PBE predicts that Ni3Cu4 [C2/m] (+1% uniaxial strain along [010]) (remark: doubtful) has a density of states within about 0.2 eV of the Fermi level of 0.828 states/eV per atom and a spin polarisation near the Fermi level of -22.81 %.